MoReS4 (Pmma), isolated sheet, number of layers: 1; rev-vdW-DF2; density of states within about 0.2 eV of the Fermi level 0.533 states/eV per atom
MoSi6VW (Fmm2); PBEsol; density of states within about 0.2 eV of the Fermi level 0.330 states/eV per atom